DFT results

- missing O atom near the interface of amorphous Al2O3 with amorphous In3GaZn2O8, layer: amorphous Al2O3, distance from interface 1: 3.3 Å, bonded atoms: 4 Al: HSE06 (remark: one site in one model; one charge is only metastable; not converged with the cell's size; a lower structure may be missing; this method missed its lab check) (+2/0) charge transition level above the VBM of amorphous In3GaZn2O8 3.80 eV, (+2/0) charge transition level below the CBM of amorphous In3GaZn2O8 -1.54 eV, (+2/0) charge transition level above the VBM of amorphous Al2O3 3.80 eV, (+2/0) charge transition level below the CBM of amorphous Al2O3 1.64 eV
- missing O atom near the interface of amorphous HfO2 with amorphous In3GaZn2O8, interface 1, depth 2.9 Å into a-In3GaZn2O8, CN(Ga) = 2, CN(In) = 2: HISS (remark: one site in one model; one charge is only metastable; the glass itself may hold the carrier; includes a wider rearrangement of the stack; not converged with the cell's size; a charge may be bound only by the small cell; a lower structure may be missing; the same calculation in HSE06 missed its lab check) (+2/+1) charge transition level above the VBM of amorphous In3GaZn2O8 3.35 eV